formula, space group, case, method, remark, calculated Eg [eV], observed
rutile tin dioxide, -, at 4 GPa, DFT (PBEsol), doubtful, 1.09, SnO2 (P42/mnm): band gap = 3.6 eV (n-type)
RbTe2Se6, No. 166, -, rev-vdW-DF2, -, 0.00, -